At the hybrid DFT (HSE06) level, a (001) surface slab of GeHf (about 10 Å thick, with Ni for the outermost Ge) shows a theoretical electronic band gap of 0.00 eV.

At the rSCAN level, the AsPRh (100) surface (P21) (16.2 Å film) shows a theoretical electronic band gap of 0.15 eV.